Simulation summary

| Crystal | Method | Remark | Result |
|---|---|---|---|
| a-HfO2–W3Al interface | r2SCAN | a learned potential made the glass; this method failed a lab check: effective work function on HfO₂ | effective work function 3.657 eV |
| film of ruthenium dioxide (110) on HgCdTe2 (001) [zincblende (100)] | r²SCAN+rVV10 with HSE06 band edges | this method failed a lab check: a barrier's change between two metals on one substrate | φBn -0.48 eV; φBp 0.91 eV |
| MgRh on a SiGe (100) substrate | r2SCAN | - | specific interface energy γi -0.53 J m⁻² |
| F-43m InP(110) on P3m1 CuScS2(11-20) | r²SCAN+rVV10 | - | work of separation 0.66 J m⁻²; shortest nearest-neighbor distance across the interface 2.24 Å; interface dipole -0.08 eV |